formula & space group & case & lab value & theory & remark & result \\
\hline
TiHf$_4$NbC$_6$ & P3m1 & substitutional N on the C site (N$_{\mathrm{C}}$) (site 1 of 6), 1/24 substitution & - & DFT-r2SCAN & doubtful & substitutional energy -2.2 eV \\
tetragonal AgInS$_2$ & - & substitutional Re on the In site (Re$_{\mathrm{In}}$), 1/8 substitution & undoped AgInS2 (chalcopyrite, I-42d): band gap 1.9 eV (298 K, low-temperature form) & DFT-r2SCAN & - & theoretical largest eigenvalue gap in the neighborhood of the Fermi level 0.796 eV; theoretical energy separation between the highest filled and lowest empty states 0.000 eV \\
K$_2$TlPO$_4$ & I-42m & - & - & DFT-PBEsol & - & volume per atom 17 Å^3/atom \\
WIr$_2$Ga & P4/mmm & (110) facet, 6.0-Å-thick slab & - & DFT-r2SCAN & - & WF 4.9 eV \\
Pb$_2$SnS$_2$Se & P-3m1 & (11-20) facet, 8.4-Å-thick slab & - & HISS & doubtful: it includes the strain energy of another functional's geometry & surface energy σ 0.1 J/m² \\
Sr2PtNi3Sb4 & P-4m2 & neutral Sb vacancy (site 2 of 3), 30-atom cell, from the pure elements & - & DFT-r2SCAN & - & defect formation enthalpy ΔH$_f$ 1.4 eV \\
Sc$_3$NbPd$_{12}$ & P4/mmm & neutral missing Sc atom (V$_{\mathrm{Sc}}$) (site 1 of 2), periodic cell with 32 atoms & - & DFT-r2SCAN & - & average DOS within approximately ±0.4 eV of the Fermi level 0.566 states/eV per atom \\
As4S3O & P1 & - & - & optB88-vdW & doubtful: it includes the strain energy of another functional's geometry & AsS–AsO mixing energy (C2/m endmembers as reference) 15.45 meV/atom \\
Ti4TaN4 & I4/m & (100) surface, 10.0 Å film & - & DFT-PBEsol & - & surface energy σ 2.6 J/m² \\
Zr2FeAl3 & P63/mmc & Ni substituting for Al, 1 in 18 & - & GAM & not the ground state & average DOS within approximately ±0.4 eV of the Fermi level 0.948 states/eV per atom; spin polarization near the Fermi level -8.88 %; total magnetization of the cell 10.96 μ_B; maximum local spin moment 2.246 μ_B \\
LaAl$_4$ & I4/mmm & neutral missing Al atom (V$_{\mathrm{Al}}$) (5-fold site), lanthanum-rich, 25 atoms/cell & - & PET-OMAD-S (machine-learned potential) & - & defect formation enthalpy ΔH$_f$ -0.3 eV \\
Mn$_2$Fe$_5$Co & P3m1 & - & - & DFT-PBEsol & - & bulk modulus B$_0$ 319 GPa \\
TaNi$_2$Al$_5$ & I4/mmm & substitutional W on the Ta site (W$_{\mathrm{Ta}}$), 1/5 substitution & - & optB88-vdW & doubtful: it includes the strain energy of another functional's geometry & substitutional energy 1.0 eV \\
YPd$_4$Sb$_2$ & P4$_2$/mnm & - & - & DFT-PBEsol & - & average DOS within approximately ±0.4 eV of the Fermi level 0.500 states/eV per atom \\
In7GaSe8 & - & neutral Se-on-In antisite (site 1 of 3) in a sheet, 32-atom cell, from the pure elements & - & DFT-HSE06 & doubtful: it includes the strain energy of another functional's geometry & defect formation enthalpy ΔH$_f$ 2.5 eV \\
ZrTiTe4 & P2/m & Ge substituting for Te (next to 1 Ti and 2 Zr), 1 in 16 & - & rVV10 & - & average DOS within approximately ±0.4 eV of the Fermi level 0.494 states/eV per atom \\